DFT (r2SCAN) predicts that Pd8AgAl2 [Immm] has a mean Bader charge (Pd) of -0.49 e, a mean Bader charge (Ag) of 0.11 e and a mean Bader charge (Al) of 1.91 e.